Simulation summary

trigonal In2NBi in P3m1, lattice fixed to that of In2NSb by DFT (r2SCAN) => average nearest-neighbor distance 2.491 Å, average Bi-site bond length (first coordination sphere) 3.325 Å